We ran r2SCAN on Ba2Nb5O9 (space group P4/mmm, #123) and found that its unit-cell parameter a is 4.179 Å and its lattice parameter c is 12.25 Å. When it is measured, a = 4.172, c = 12.24 Å (X-ray diffraction).
We ran PET-OMat-S (machine-learned potential) on BiSb3S6 (space group P21/m, #11) and found that its polycrystalline shear modulus in the Voigt-Reuss-Hill approximation is 13.55 GPa, its modulus of elasticity (Hill average) is 33.70 GPa and its Poisson's ratio (Voigt–Reuss–Hill average) is 0.244.